TaMoN in P4/nmm
functional: MACE-MPA-0 (machine-learned potential)
heat of formation: -0.82 eV/atom

SrMoF$_6$ in I4/m, +1% [110] uniaxial strain
functional: MACE-MPA-0 (machine-learned potential)
lowest zone-centre optic mode frequency (negative when imaginary): 23.87 cm^-1

SrO in P63/mmc, on the lattice of BaO
functional: vdW-DF2
lowest zone-centre optic mode frequency (negative when imaginary): -41.26 cm^-1

AgAl5 in C2/m
functional: optPBE-vdW
mean atomic volume: 16.9 Å3/atom